tetragonal Ba3Hf2O7 in I4/mmm by r2SCAN -> modulus of rigidity 75 GPa, Young's modulus 189 GPa
rhombohedral Sc3InHfN5 in R3m by r2SCAN -> modulus of rigidity 150 GPa, Young's modulus 367 GPa
MgZnAl2O5 in P3m1 by r2SCAN -> modulus of rigidity 82 GPa, Young's modulus 216 GPa
monoclinic Hf3TiWC4 in Cm by r2SCAN -> modulus of rigidity 157 GPa, Young's modulus 383 GPa